Computed values

| Compound | Symmetry | Theory | Shear modulus μ [GPa] | Tensile modulus [GPa] | Transverse contraction ratio | Theoretical density [g cm⁻³] | Hydrostatic bulk modulus [GPa] | Elastic anisotropy (universal index) |
|---|---|---|---|---|---|---|---|---|
| LaY₂MgAu₄ | R3̄m, No. 166 | DFT-r2SCAN | 20.2 | 55.4 | 0.37 | 10.1 | 69.1 | 1.1 |